Calculated properties

Within DFT-r2SCAN, Ni3In2Si3O12 (space group Pnma) is found to have a modulus of rigidity (G) of 63 GPa and an E-modulus of 162 GPa.